DFT results

Pd [Fm-3m], interstitial C, lowest-energy site, C coordinated by 6 Pd | r2SCAN meta-GGA (remark: run without spin, though r2SCAN would give the crystal moments) | minimum C-Pd distance: 2.02 Å | separation of the carbon atom from the closest ideal C-neighboring palladium lattice site: 1.96 Å